formula  system  method  remark  Arrhenius activation energy of the reaction from the adsorbed state (250 °C) [eV]  log10 of the rate constant of the reaction from the adsorbed state in s⁻¹ (250 °C)
bare noncrystalline HfO2  reaction Mo(PhEt)2 → Mo(PhEt)* + PhEt (Mo(PhEt)2 = bis(ethylbenzene)molybdenum), in-plane cell area 1.19 nm², pressure of the gas 10 Pa  transition-state theory on HSE06-D3(BJ)//r2SCAN+rVV10  r2SCAN+rVV10 missed its lab check on sticking probabilities; a higher saddle may lie on the way; a lower path may exist; an unconfirmed saddle; an upper limit; crowded by its periodic images; one patch of a glass that a learned potential made  1.95  -6.2